Relaxed structures from a DFT study of In on Si's site near the interface of amorphous SiO2 on amorphous InGaZnO4

They can include metastable forms and reference structures, such as a clean host or a free molecule. Learned potentials proposed many of the starting structures, and made any amorphous part.

A periodic cell (Ga20In21O150Si34Zn20, charge +1), relaxed in r2SCAN:
245
Lattice="11 0 0 0 11 0 0 0 26.3236" pbc="T T T"
Si 9.308 10.058 0.131
O 6.691 1.839 0.265
O 7.625 9.896 0.254
O 4.601 10.283 0.308
Zn 8.803 2.082 0.538
O 4.633 3.705 0.519
O 1.626 7.442 0.534
O 9.75 0.501 0.588
Zn 0.538 5.785 0.599
Ga 6.25 0.106 0.673
O 2.104 2.494 0.703
O 1.934 10.381 0.79
In 5.403 5.742 0.888
O 6.745 7.336 1.075
O 10.046 8.957 1.101
O 9.655 5.897 1.23
Ga 0.944 8.766 1.846
Zn 3.007 3.863 1.935
In 8.692 7.539 1.919
O 9.059 3.213 2.101
In 1.817 1.01 2.165
O 1.122 4.73 2.213
Zn 4.567 9.476 2.521
O 6.078 10.887 2.479
O 4.312 5.422 2.651
Ga 10.682 3.653 2.815
O 2.708 8.507 2.798
O 0.006 7.534 3.096
O 6.043 2.9 3.158
O 0.706 10.283 3.159
O 3.472 10.99 3.267
O 0.465 2.078 3.363
Zn 7.881 2.459 3.389
O 3.183 2.58 3.427
Zn 3.697 7.052 3.681
O 8.196 8.592 3.654
Ga 5.564 4.556 3.774
Zn 7.394 10.323 3.821
In 5.017 1.26 3.942
O 7.022 5.682 3.888
Zn 0.831 5.941 3.863
O 5.153 8.318 4.136
Ga 2.252 9.872 4.117
O 8.562 0.855 4.235
O 10.35 4.565 4.457
In 10.645 0.637 4.664
Zn 6.84 7.474 4.79
In 9.997 8.223 4.786
O 2.449 6.209 4.914
Ga 2.546 2.26 5.129
In 8.409 4.971 5.321
O 6.159 10.97 5.252
O 1.762 0.611 5.403
O 4.791 4.651 5.448
O 7.276 3.204 5.631
O 2.687 9.066 5.68
O 8.621 6.987 5.837
O 10.597 9.874 5.799
O 4.261 1.954 5.907
Zn 5.024 9.395 5.867
O 0.236 7.024 6.099
O 1.842 3.618 6.205
Ga 3.147 4.998 6.235
In 7.885 1.247 6.339
O 10.086 1.889 6.313
Zn 10.854 3.679 6.268
Ga 1.952 7.559 6.457
Ga 5.626 3.514 6.709
O 6.192 7.986 6.822
In 1.992 10.522 7.232
O 9.418 4.783 7.261
O 3.194 6.468 7.38
Ga 10.003 6.635 7.46
O 4.263 10.18 7.539
O 8.129 10.501 7.467
Ga 4.51 0.998 7.614
O 6.126 1.861 7.652
Zn 10.004 9.858 7.655
O 6.465 4.895 7.784
Ga 7.5 8.794 7.847
O 3.95 3.954 7.881
Zn 5.298 6.636 7.968
O 1.615 8.628 8.149
O 2.774 1.281 8.265
Zn 10.367 1.687 8.306
O 9.207 8.118 8.274
O 0.325 0.012 8.459
O 8.479 2.223 8.487
Ga 2.416 3.065 8.502
Ga 7.952 4.039 8.583
O 0.397 6.143 8.722
O 0.579 3.248 8.752
Ga 6.849 1.459 9.443
In 2.275 6.98 9.362
O 4.377 7.646 9.439
Ga 10.797 4.683 9.638
O 6.835 9.055 9.568
O 5.07 0.704 9.729
In 4.772 9.629 9.681
Zn 4.933 4.25 9.756
O 8.959 4.935 9.873
Zn 0.931 9.65 9.945
O 6.633 3.254 10.047
O 3.2 3.086 10.276
O 3.441 5.631 10.557
O 6.233 5.963 10.568
O 2.846 10.106 10.707
O 10.253 10.261 10.769
In 3.158 1.127 10.856
In 8.331 9.535 10.89
O 7.655 0.681 10.957
Ga 7.959 5.87 11.149
O 1.391 8.01 11.086
Ga 4.767 6.815 11.22
O 0.559 4.967 11.303
O 9.769 2.528 11.385
Zn 2.432 4.298 11.568
O 8.962 7.331 11.638
Ga 10.485 0.856 11.668
O 1.235 1.437 11.822
In 7.747 2.662 11.861
O 4.783 8.556 11.996
In 0.181 6.882 12.343
Zn 10.658 3.8 12.601
O 7.787 4.676 12.561
In 2.711 8.942 12.664
O 5.749 2.668 12.837
O 7.559 9.444 12.855
O 3.618 1.125 12.988
O 4.55 5.887 13.047
O 9.931 0.032 13.333
O 2.498 4.254 13.473
O 2.183 6.955 13.479
Zn 8.534 7.861 13.55
Ga 5.773 9.145 13.524
Zn 7.915 0.215 13.618
O 10.32 5.476 13.641
Si 5.03 1.476 13.701
In 6.038 4.565 13.653
O 10.431 8.381 13.666
O 5.923 0.13 13.758
O 1.368 10.209 13.752
In 1.691 1.495 13.876
Si 3.122 5.689 13.905
O 8.221 2.087 14.007
O 10.864 2.602 14.094
Si 10.812 9.88 14.113
O 6.644 7.645 14.388
O 4.109 9.151 14.485
Si 9.488 2.51 14.96
O 4.728 2.154 15.151
Si 9.85 5.437 15.184
O 8.693 6.6 15.377
O 9.202 4.003 15.539
O 6.425 5.181 15.509
O 3.603 5.629 15.48
Si 7.053 6.644 15.616
O 10.376 10.018 15.677
O 1.818 1.631 15.853
O 0.102 5.777 16.128
Si 4.056 9.461 16.089
O 9.653 1.49 16.195
O 5.4 10.3 16.435
O 2.696 10.208 16.497
O 7.922 10.589 16.566
Si 9.508 10.955 16.674
Si 4.843 2.196 16.772
Si 2.36 0.716 17.032
Si 3.667 5.078 16.994
O 4.18 8.132 16.997
O 6.702 7.274 17.056
O 6.312 1.643 17.189
O 4.521 3.712 17.227
Si 6.544 0.029 17.314
O 2.161 4.918 17.52
O 3.783 1.293 17.562
Si 0.664 5.555 17.62
Si 5.323 7.427 17.89
O 4.605 5.949 18.092
O 9.977 10.745 18.194
O 1.383 0.707 18.298
O 0.741 7.003 18.324
O 10.656 4.6 18.437
O 6.496 10.602 18.867
Si 10.966 0.706 19.058
O 10.214 2.125 19.108
O 5.759 8.131 19.257
Si 10.447 3.6 19.698
Si 1.077 7.41 19.848
In 4.889 4.518 19.927
O 2.632 7.889 19.899
Si 5.834 9.609 19.965
O 2.997 4.934 20.304
O 0.165 8.646 20.342
O 4.285 9.92 20.307
O 5.473 2.659 20.501
O 0.226 0.216 20.563
O 0.776 3.559 20.604
O 9.17 4.048 20.604
O 0.783 6.17 20.841
O 5.779 5.929 21.042
Si 3.329 8.825 21.028
Si 1.658 4.814 21.117
Si 0.604 9.855 21.334
O 6.617 9.638 21.369
O 2.162 9.682 21.74
O 4.971 3.061 21.872
O 4.13 7.854 22.06
Si 8.834 4.011 22.186
Si 5.099 6.564 22.329
O 7.584 3.051 22.503
O 6.061 0.871 22.712
O 1.834 4.699 22.716
O 8.476 5.495 22.75
O 10.831 9.83 22.726
O 8.825 8.132 22.823
Si 6.748 10.42 22.812
Si 6.134 2.459 22.883
O 10.162 3.532 22.98
O 8.343 10.694 22.997
O 4.325 5.476 23.28
O 6.354 7.083 23.259
Si 7.974 6.882 23.362
Si 9.411 9.552 23.38
Si 2.892 5.003 23.873
O 6.138 9.668 24.094
O 5.709 2.892 24.395
Si 10.57 3.425 24.544
O 2.382 6.288 24.746
O 0.713 2.3 24.763
O 2.948 3.632 24.758
O 8.105 6.907 24.99
O 9.651 9.546 24.966
O 2.843 9.047 25.092
O 2.954 0.864 25.16
O 9.136 3.105 25.286
O 10.918 4.866 25.253
Si 2.21 2.322 25.404
In 6.376 8.274 25.536
Si 2.805 7.526 25.699
In 8.789 5.137 25.887
Si 3.08 10.425 25.946
Si 5.909 3.171 25.979
O 4.38 7.247 26.131
O 6.846 4.51 26.206

A periodic cell (Ga20In21O150Si34Zn20, net moment 1 μB), relaxed in r2SCAN:
245
Lattice="11 0 0 0 11 0 0 0 26.3236" pbc="T T T"
O 6.921 4.562 0.121
Si 9.346 10.085 0.09
O 7.656 9.995 0.183
O 9.828 0.555 0.386
O 6.79 1.911 0.594
Zn 8.906 2.142 0.64
O 4.672 3.759 0.636
Zn 0.461 5.808 0.579
O 1.54 7.533 0.555
O 2.166 2.555 0.733
Ga 6.315 0.164 0.769
O 2.208 10.503 0.835
In 5.412 5.834 0.963
O 9.563 6.058 0.986
O 6.668 7.496 1.153
O 10.012 9.053 1.178
In 8.65 7.588 1.923
Zn 3 3.913 2
Ga 0.897 8.72 1.955
In 1.92 1.042 2.209
O 9.065 3.243 2.205
O 1.06 4.766 2.208
O 6.034 10.75 2.513
O 4.299 5.435 2.703
Zn 4.592 9.382 2.754
Ga 10.702 3.635 2.888
O 2.694 8.474 2.872
O 10.924 7.488 3.115
O 0.731 10.272 3.134
O 5.991 2.853 3.198
O 0.46 2.034 3.344
O 3.507 10.948 3.378
Zn 7.853 2.5 3.471
O 3.137 2.56 3.458
O 8.149 8.55 3.696
Ga 5.544 4.523 3.807
Zn 3.646 7.005 3.78
O 7.01 5.633 3.926
Zn 0.779 5.925 3.935
Zn 7.396 10.291 3.887
In 5.038 1.213 4.041
O 8.545 0.837 4.23
Ga 2.223 9.875 4.186
O 5.125 8.219 4.295
O 10.357 4.536 4.527
In 10.628 0.626 4.663
In 9.932 8.186 4.827
Zn 6.82 7.402 4.899
O 2.402 6.136 4.951
Ga 2.546 2.216 5.182
O 6.165 10.894 5.305
O 1.733 0.568 5.415
In 8.389 4.936 5.399
O 4.756 4.591 5.468
O 7.276 3.152 5.594
O 2.626 9.014 5.726
O 10.566 9.855 5.774
O 4.242 1.894 5.936
O 8.574 6.955 5.877
Zn 5.027 9.315 5.997
O 0.175 6.998 6.112
O 10.093 1.863 6.322
O 1.856 3.56 6.294
Ga 3.146 4.985 6.301
In 7.912 1.239 6.371
Zn 10.858 3.656 6.36
Ga 1.875 7.529 6.529
Ga 5.625 3.509 6.749
O 6.209 7.943 6.962
O 9.435 4.77 7.306
In 1.983 10.486 7.276
O 3.002 6.394 7.454
Ga 9.991 6.619 7.522
O 8.159 10.501 7.484
O 6.123 1.829 7.623
O 4.229 10.144 7.582
Ga 4.495 0.964 7.682
O 6.584 4.912 7.667
Zn 10.028 9.829 7.652
O 3.993 3.907 7.909
Ga 7.511 8.828 7.91
O 2.73 1.264 8.225
O 1.541 8.614 8.185
O 9.212 8.122 8.296
Zn 10.342 1.658 8.362
Ga 2.378 3.042 8.447
Zn 5.657 6.599 8.371
O 8.477 2.222 8.465
O 0.302 10.997 8.483
Ga 7.945 4.027 8.617
O 0.54 3.25 8.751
O 0.35 6.146 8.785
Ga 6.809 1.463 9.418
In 2.267 6.96 9.406
O 4.339 7.619 9.483
O 6.835 9.077 9.621
O 5.02 0.703 9.69
Ga 10.757 4.67 9.671
Zn 4.824 4.101 9.844
In 4.753 9.598 9.753
O 6.607 3.294 9.935
O 8.925 4.905 9.938
Zn 0.891 9.636 9.989
O 3.111 3.038 10.245
O 6.261 6.089 10.424
O 3.455 5.557 10.578
O 2.814 10.098 10.704
O 7.655 0.688 10.856
In 3.095 1.11 10.925
In 8.338 9.629 10.936
O 10.291 10.319 10.881
O 1.355 7.99 11.092
Ga 7.903 5.841 11.23
O 0.507 4.971 11.335
Ga 4.759 6.727 11.306
O 9.753 2.512 11.425
Zn 2.336 4.266 11.524
O 8.935 7.301 11.679
Ga 10.55 0.888 11.847
In 7.728 2.645 11.822
O 1.247 1.601 11.948
O 4.759 8.509 12.004
O 5.706 2.474 12.351
In 0.113 6.905 12.367
Zn 10.554 3.833 12.624
O 7.583 4.633 12.586
In 2.679 8.916 12.687
O 7.552 9.491 12.866
O 3.577 1.047 12.998
O 4.543 5.711 13.054
O 9.898 0.051 13.44
O 2.162 6.849 13.391
Si 5.055 1.512 13.515
O 2.425 4.155 13.453
Ga 5.734 9.178 13.524
Zn 8.486 7.893 13.566
O 5.891 0.127 13.73
O 10.213 5.498 13.661
O 10.382 8.39 13.72
O 1.355 10.161 13.693
Zn 7.88 0.205 13.804
In 5.91 4.202 13.867
Si 3.096 5.608 13.884
In 1.899 2.014 13.964
O 8.187 2.12 14.019
O 10.838 2.672 14.14
Si 10.84 9.887 14.143
O 6.598 7.687 14.348
O 4.036 9.107 14.459
O 4.922 2.555 14.719
Si 9.448 2.554 14.978
Si 9.741 5.473 15.208
O 8.61 6.645 15.417
O 6.35 5.239 15.527
O 3.442 5.606 15.466
O 9.116 4.031 15.574
Si 6.951 6.693 15.598
O 10.487 10.048 15.734
O 2.007 1.921 15.951
Si 4.003 9.528 16.039
O 0.007 5.789 16.148
O 9.666 1.533 16.205
O 5.435 10.246 16.256
O 2.734 10.431 16.417
O 7.961 10.6 16.374
Si 9.535 10.985 16.637
O 6.304 1.602 16.967
O 4.361 3.655 17.046
Si 3.591 5.049 16.988
O 6.563 7.395 16.999
Si 6.547 0.015 17.108
Si 2.465 0.901 17.08
O 4.041 8.287 17.064
O 2.068 4.91 17.555
Si 0.607 5.593 17.622
Si 5.053 2.363 17.706
O 3.843 1.287 17.852
Si 5.181 7.449 17.855
O 4.478 6.003 17.968
O 1.334 0.807 18.245
O 9.905 10.829 18.195
O 0.721 7.067 18.283
O 10.577 4.73 18.535
O 6.51 10.553 18.666
Si 10.93 0.787 19.02
O 10.194 2.219 19.133
O 5.705 2.722 19.129
O 5.666 8.123 19.261
Si 10.369 3.684 19.745
Si 1.119 7.521 19.765
O 2.649 8.055 19.785
Si 5.852 9.647 19.832
O 2.984 4.643 20.244
O 4.332 10.061 20.249
O 0.163 8.7 20.304
O 0.159 0.279 20.535
In 4.811 3.729 20.529
O 0.694 3.669 20.688
O 9.108 4.085 20.705
O 4.93 5.781 20.781
O 0.969 6.286 20.808
Si 3.326 8.992 20.925
Si 1.656 4.87 21.147
O 6.688 9.784 21.207
Si 0.572 9.924 21.291
O 2.153 9.839 21.636
O 4.057 7.995 21.996
Si 4.918 6.637 22.162
Si 8.788 3.93 22.289
O 4.806 2.993 22.369
O 6.489 6.928 22.358
O 7.469 3.031 22.515
O 1.951 4.813 22.719
O 10.835 9.801 22.703
O 8.912 7.998 22.849
Si 6.765 10.336 22.752
O 6.092 0.791 22.939
O 10.128 3.39 23.017
O 8.519 5.382 23.023
O 8.353 10.573 23.034
Si 6.074 2.395 23.119
Si 7.839 6.86 23.219
O 4.364 5.721 23.398
Si 9.441 9.446 23.393
O 6.162 9.279 23.798
Si 2.937 5.132 23.945
Si 10.572 3.446 24.583
O 5.922 2.8 24.684
O 0.776 2.394 24.808
O 3 3.765 24.822
O 2.341 6.391 24.792
O 7.534 6.89 24.822
O 9.692 9.403 24.982
O 3.031 0.982 25.121
O 2.849 9.131 25.1
O 10.896 4.949 25.157
Si 2.279 2.42 25.438
O 9.153 3.169 25.362
In 8.703 5.269 25.648
In 6.199 8.482 25.654
Si 2.752 7.631 25.757
Si 3.208 10.534 25.89
Si 6.013 3.207 26.234
O 4.303 7.325 26.241
O 4.826 10.348 26.304

A periodic cell (Ga20In21O150Si34Zn20, charge +2, net moment 1 μB), relaxed in HSE06:
245
Lattice="11 0 0 0 11 0 0 0 26.3236" pbc="T T T"
Si 9.323 10.054 0.098
O 7.636 9.938 0.234
O 4.669 10.303 0.227
O 6.72 1.86 0.318
O 9.785 0.517 0.424
Zn 8.878 2.115 0.51
O 4.659 3.742 0.538
O 1.653 7.441 0.517
Zn 0.533 5.798 0.604
Ga 6.267 0.133 0.714
O 2.168 2.48 0.705
O 2.011 10.386 0.796
In 5.449 5.77 0.949
O 9.64 5.962 1.141
O 6.783 7.362 1.129
O 10.055 9.008 1.124
In 8.739 7.572 1.941
Ga 0.978 8.77 1.857
Zn 3.019 3.868 1.959
O 9.106 3.195 2.099
In 1.866 1.003 2.174
O 1.115 4.729 2.213
O 6.081 10.867 2.499
Zn 4.595 9.46 2.615
O 4.343 5.416 2.679
Ga 10.714 3.628 2.837
O 2.715 8.502 2.822
O 10.994 7.531 3.087
O 0.736 10.289 3.142
O 6.056 2.884 3.205
Zn 7.897 2.443 3.349
O 3.493 10.982 3.301
O 0.486 2.049 3.355
O 3.188 2.561 3.428
Zn 3.696 7.04 3.712
O 8.21 8.595 3.671
Ga 5.572 4.539 3.817
O 7.031 5.653 3.918
Zn 0.824 5.939 3.877
Zn 7.411 10.331 3.857
In 5.024 1.255 3.972
Ga 2.25 9.878 4.137
O 8.569 0.871 4.248
O 5.161 8.293 4.174
O 10.35 4.548 4.462
In 10.649 0.645 4.672
Zn 6.859 7.455 4.797
In 10.002 8.212 4.792
O 2.44 6.208 4.933
Ga 2.546 2.255 5.131
In 8.425 4.956 5.328
O 6.157 10.977 5.266
O 1.762 0.608 5.41
O 4.784 4.647 5.476
O 7.269 3.224 5.7
O 2.69 9.072 5.695
O 8.639 6.967 5.827
O 10.614 9.87 5.759
O 4.259 1.954 5.906
Zn 5.04 9.395 5.894
O 0.238 7.036 6.105
O 1.836 3.622 6.171
O 10.075 1.891 6.318
Zn 10.858 3.676 6.29
Ga 3.136 4.993 6.257
In 7.881 1.272 6.359
Ga 1.954 7.566 6.466
Ga 5.62 3.528 6.746
O 6.209 7.995 6.838
In 1.996 10.528 7.239
O 9.408 4.789 7.273
O 3.189 6.474 7.391
O 8.154 10.502 7.41
Ga 9.997 6.641 7.457
Ga 4.497 1.014 7.594
Zn 10.017 9.855 7.614
O 4.267 10.199 7.558
O 6.102 1.869 7.696
Ga 7.507 8.825 7.848
O 3.913 3.948 7.883
O 6.42 4.888 7.857
Zn 5.275 6.68 7.974
O 1.618 8.64 8.15
O 2.775 1.28 8.256
Zn 10.354 1.688 8.31
O 9.203 8.128 8.255
O 0.323 0.011 8.441
O 8.456 2.224 8.515
Ga 2.408 3.048 8.534
Ga 7.944 4.04 8.591
O 0.572 3.262 8.748
O 0.388 6.154 8.72
In 2.257 7.003 9.362
Ga 6.814 1.486 9.501
O 4.354 7.694 9.451
Ga 10.785 4.697 9.633
O 6.833 9.133 9.555
Zn 4.939 4.284 9.73
In 4.755 9.665 9.683
O 5.061 0.715 9.801
O 8.947 4.943 9.878
Zn 0.918 9.679 9.948
O 6.627 3.276 10.087
O 3.19 3.081 10.289
O 3.443 5.656 10.528
O 6.226 6.02 10.567
O 2.833 10.14 10.741
O 10.225 10.305 10.746
In 3.177 1.148 10.922
In 8.323 9.563 10.879
O 7.655 0.731 11.024
Ga 7.949 5.905 11.13
O 1.369 8.027 11.085
Ga 4.75 6.853 11.207
O 0.547 4.997 11.292
O 9.782 2.56 11.406
Zn 2.425 4.334 11.533
O 8.954 7.359 11.623
Ga 10.476 0.88 11.669
O 1.232 1.428 11.852
In 7.767 2.736 11.871
O 4.74 8.57 12.022
In 0.145 6.902 12.324
Zn 10.713 3.807 12.619
O 7.756 4.738 12.56
In 2.676 8.962 12.654
O 7.506 9.456 12.814
O 5.754 2.72 12.883
O 3.608 1.206 13.049
O 4.519 5.917 13.034
O 9.914 0.037 13.311
O 2.451 4.307 13.437
Zn 7.878 0.259 13.472
O 2.158 7.001 13.475
Zn 8.501 7.894 13.529
Ga 5.741 9.188 13.521
In 6.017 4.626 13.635
O 10.305 5.486 13.631
Si 5.032 1.536 13.742
O 10.401 8.391 13.651
O 5.904 0.179 13.773
O 1.337 10.211 13.78
In 1.658 1.461 13.9
Si 3.084 5.724 13.861
O 8.223 2.094 13.981
O 10.861 2.6 14.118
Si 10.772 9.886 14.104
O 6.632 7.702 14.411
O 4.089 9.242 14.493
Si 9.469 2.504 14.95
O 4.753 2.23 15.204
Si 9.808 5.424 15.159
O 3.56 5.631 15.443
O 8.667 6.594 15.361
O 9.151 3.997 15.511
O 6.368 5.232 15.5
Si 7.037 6.673 15.609
O 10.302 10.017 15.655
O 1.867 1.708 15.857
O 0.052 5.716 16.125
Si 4.046 9.565 16.085
O 9.631 1.494 16.197
O 5.363 10.44 16.445
O 2.691 10.291 16.539
O 7.891 10.635 16.648
Si 9.482 10.961 16.676
Si 4.837 2.249 16.811
Si 3.604 5.141 16.95
O 4.211 8.232 16.974
Si 2.35 0.8 17.058
O 6.706 7.284 17.064
O 6.295 1.727 17.288
O 4.514 3.787 17.343
Si 6.517 0.101 17.356
O 2.128 4.956 17.526
O 3.76 1.391 17.622
Si 0.589 5.508 17.616
Si 5.322 7.492 17.857
O 4.522 6.046 18.026
O 10.014 10.707 18.168
O 1.358 0.817 18.307
O 0.585 6.958 18.314
O 10.651 4.494 18.44
O 6.418 10.651 18.898
Si 10.954 0.672 19.068
O 10.123 2.045 19.187
O 5.754 8.141 19.251
In 4.785 4.482 19.58
Si 10.398 3.531 19.718
Si 1.016 7.356 19.81
O 2.55 7.892 19.753
Si 5.788 9.614 19.963
O 2.994 4.537 20.315
O 4.232 9.883 20.297
O 0.092 8.529 20.408
O 0.263 0.11 20.534
O 9.132 4.029 20.617
O 5.556 2.691 20.658
O 0.694 3.472 20.659
O 5.716 5.678 20.845
O 0.885 6.072 20.769
Si 3.28 8.735 20.934
Si 1.654 4.683 21.118
O 6.584 9.67 21.349
Si 0.581 9.762 21.344
O 2.136 9.537 21.734
O 4.088 7.664 21.837
O 5.149 3.002 21.86
Si 5.093 6.414 22.122
Si 8.883 3.974 22.211
O 7.662 2.951 22.533
O 1.852 4.683 22.716
O 10.817 9.818 22.739
O 6.064 0.807 22.845
O 8.49 5.419 22.819
O 8.872 8.048 22.801
Si 6.734 10.321 22.837
O 6.381 7.035 22.867
Si 6.285 2.357 23.049
O 10.216 3.505 22.975
O 8.319 10.597 23.038
O 4.366 5.388 23.174
Si 7.915 6.85 23.272
Si 9.413 9.467 23.39
Si 2.943 4.982 23.847
O 6.103 9.487 24.033
O 5.791 2.915 24.459
Si 10.603 3.465 24.55
O 3.003 3.608 24.73
O 2.494 6.279 24.726
O 0.737 2.345 24.802
O 7.866 6.877 24.903
O 9.632 9.412 24.973
O 2.964 0.859 25.133
O 2.887 9.038 25.092
O 10.927 4.923 25.214
O 9.153 3.173 25.267
Si 2.245 2.322 25.408
In 6.353 8.327 25.646
Si 2.848 7.522 25.704
In 8.783 5.213 25.806
Si 3.125 10.428 25.929
Si 5.956 3.202 26.067
O 4.413 7.254 26.181
O 6.894 4.523 26.297

A periodic cell (Ga20In21O150Si34Zn20, charge +1), relaxed in HSE06:
245
Lattice="11 0 0 0 11 0 0 0 26.3236" pbc="T T T"
Si 9.299 10.051 0.105
O 7.62 9.898 0.248
O 6.686 1.845 0.271
O 4.592 10.322 0.279
O 9.748 0.5 0.509
Zn 8.818 2.086 0.48
O 4.636 3.718 0.509
O 1.633 7.455 0.535
Zn 0.522 5.806 0.594
Ga 6.241 0.109 0.661
O 2.108 2.483 0.689
O 1.945 10.39 0.788
In 5.398 5.748 0.885
O 6.759 7.324 1.04
O 10.04 8.976 1.097
O 9.635 5.933 1.206
Ga 0.954 8.776 1.848
Zn 3.006 3.854 1.925
In 8.684 7.569 1.893
O 9.085 3.198 2.062
In 1.83 1.008 2.161
O 1.11 4.728 2.202
Zn 4.563 9.485 2.547
O 6.07 10.885 2.467
O 4.33 5.423 2.651
Ga 10.69 3.639 2.807
O 2.715 8.517 2.805
O 0.018 7.542 3.092
O 0.717 10.291 3.144
O 6.046 2.891 3.196
O 0.462 2.061 3.345
Zn 7.885 2.442 3.316
O 3.469 10.995 3.287
O 3.175 2.568 3.414
O 8.197 8.595 3.633
Zn 3.694 7.053 3.69
Ga 5.556 4.549 3.791
Zn 7.398 10.336 3.81
In 5.013 1.257 3.947
O 7.014 5.661 3.902
Zn 0.831 5.936 3.854
O 5.155 8.315 4.149
Ga 2.241 9.878 4.123
O 8.557 0.875 4.228
O 10.334 4.551 4.44
In 10.636 0.643 4.656
Zn 6.849 7.466 4.773
In 9.991 8.207 4.767
O 2.442 6.215 4.922
Ga 2.536 2.252 5.117
O 6.16 10.983 5.241
In 8.414 4.964 5.309
O 1.744 0.61 5.405
O 4.776 4.645 5.46
O 7.266 3.231 5.689
O 2.66 9.074 5.687
O 10.567 9.872 5.747
O 8.623 6.975 5.801
O 4.246 1.945 5.891
Zn 5.047 9.404 5.872
O 1.823 3.627 6.145
O 0.23 7.04 6.101
Ga 3.128 4.989 6.242
In 7.873 1.267 6.333
O 10.069 1.888 6.305
Zn 10.845 3.675 6.261
Ga 1.947 7.561 6.46
Ga 5.616 3.527 6.728
O 6.203 7.999 6.835
In 1.982 10.522 7.233
O 9.403 4.797 7.255
O 3.184 6.467 7.383
O 8.126 10.512 7.431
Ga 10.001 6.637 7.454
O 4.261 10.19 7.535
Ga 4.487 1.007 7.589
Zn 9.995 9.859 7.605
O 6.095 1.866 7.664
O 3.904 3.94 7.874
O 6.412 4.885 7.852
Ga 7.501 8.819 7.855
Zn 5.276 6.671 7.96
O 2.761 1.274 8.245
O 9.2 8.122 8.239
O 1.625 8.633 8.156
Zn 10.35 1.686 8.3
O 0.307 -0.001 8.442
O 8.455 2.232 8.484
Ga 2.408 3.042 8.543
Ga 7.943 4.042 8.586
O 0.572 3.254 8.744
O 0.397 6.149 8.72
In 2.273 6.989 9.366
Ga 6.815 1.482 9.452
O 4.369 7.669 9.451
Ga 10.799 4.692 9.634
O 6.836 9.103 9.569
O 5.05 0.705 9.75
Zn 4.945 4.269 9.731
In 4.758 9.647 9.666
O 8.962 4.928 9.87
Zn 0.917 9.651 9.952
O 6.628 3.259 10.075
O 3.188 3.065 10.294
O 3.462 5.635 10.535
O 6.253 5.998 10.583
O 2.847 10.111 10.728
O 10.236 10.278 10.777
In 3.178 1.122 10.907
In 8.305 9.598 10.903
O 7.636 0.705 10.95
O 1.389 8.001 11.093
Ga 7.974 5.866 11.153
Ga 4.776 6.826 11.219
O 0.562 4.966 11.298
O 9.778 2.507 11.422
Zn 2.448 4.322 11.565
Ga 10.5 0.845 11.71
O 8.982 7.313 11.653
O 1.251 1.403 11.866
In 7.758 2.653 11.876
O 4.771 8.549 12.023
In 0.175 6.876 12.345
Zn 10.691 3.784 12.614
O 7.783 4.664 12.552
In 2.71 8.929 12.668
O 5.774 2.666 12.888
O 7.555 9.447 12.856
O 3.633 1.136 13.018
O 4.559 5.887 13.046
O 9.942 0.004 13.359
O 2.508 4.277 13.467
O 2.198 6.963 13.478
Zn 8.538 7.861 13.543
Ga 5.773 9.14 13.537
In 6.047 4.577 13.642
O 10.342 5.46 13.648
Zn 7.923 0.199 13.68
Si 5.046 1.473 13.734
O 10.441 8.363 13.684
O 5.933 0.126 13.779
O 1.374 10.181 13.778
In 1.702 1.445 13.912
Si 3.134 5.699 13.906
O 8.256 2.072 14.014
O 10.894 2.58 14.109
Si 10.819 9.854 14.139
O 6.666 7.66 14.414
O 4.122 9.164 14.506
Si 9.516 2.495 14.968
O 4.727 2.127 15.184
Si 9.864 5.424 15.186
O 8.705 6.579 15.371
O 9.23 3.987 15.543
O 6.433 5.185 15.492
O 3.613 5.634 15.48
Si 7.073 6.636 15.621
O 10.371 9.996 15.698
O 1.83 1.588 15.88
O 0.104 5.778 16.134
Si 4.082 9.459 16.109
O 9.678 1.476 16.201
O 2.724 10.188 16.544
O 5.412 10.314 16.459
O 7.929 10.609 16.583
Si 9.518 10.949 16.691
Si 4.839 2.193 16.798
Si 3.674 5.088 16.993
O 4.229 8.123 16.996
Si 2.377 0.694 17.069
O 6.737 7.242 17.073
O 6.311 1.654 17.221
O 4.509 3.713 17.232
Si 6.552 0.043 17.337
O 2.168 4.947 17.518
O 3.786 1.296 17.598
Si 0.666 5.562 17.623
Si 5.357 7.412 17.897
O 4.62 5.944 18.091
O 9.987 10.738 18.207
O 1.398 0.679 18.331
O 0.72 7.008 18.329
O 10.673 4.593 18.437
O 6.511 10.606 18.883
Si 10.975 0.696 19.073
O 10.236 2.118 19.099
O 5.788 8.132 19.255
Si 10.45 3.592 19.691
Si 1.063 7.413 19.849
In 4.864 4.501 19.924
O 2.614 7.895 19.891
Si 5.841 9.607 19.965
O 2.979 4.909 20.297
O 4.288 9.906 20.288
O 0.158 8.647 20.353
O 5.455 2.664 20.523
O 0.211 0.212 20.582
O 0.761 3.561 20.618
O 9.158 4.025 20.577
O 0.78 6.172 20.837
O 5.742 5.92 21.015
Si 3.323 8.827 21.012
Si 1.646 4.816 21.119
Si 0.603 9.852 21.342
O 6.612 9.647 21.371
O 2.166 9.692 21.726
O 4.983 3.031 21.877
O 4.115 7.851 22.04
Si 8.827 4.007 22.159
Si 5.082 6.563 22.304
O 7.59 3.04 22.494
O 6.08 0.866 22.749
O 1.829 4.719 22.716
O 8.453 5.496 22.685
O 10.843 9.809 22.741
O 8.826 8.117 22.79
Si 6.761 10.414 22.814
Si 6.146 2.453 22.892
O 10.158 3.561 22.961
O 8.358 10.675 22.984
O 6.346 7.087 23.208
O 4.315 5.486 23.268
Si 7.958 6.873 23.311
Si 9.412 9.525 23.367
Si 2.89 5.011 23.871
O 6.164 9.647 24.089
O 5.733 2.905 24.4
Si 10.563 3.462 24.523
O 2.942 3.635 24.748
O 0.698 2.336 24.758
O 2.392 6.29 24.758
O 8.077 6.881 24.938
O 9.622 9.489 24.954
O 2.918 0.865 25.131
O 2.843 9.051 25.091
O 10.9 4.896 25.238
O 9.128 3.146 25.256
Si 2.196 2.328 25.39
In 6.395 8.261 25.518
Si 2.811 7.535 25.702
In 8.778 5.156 25.878
Si 3.073 10.438 25.931
Si 5.916 3.18 25.984
O 4.384 7.254 26.135
O 6.85 4.512 26.233
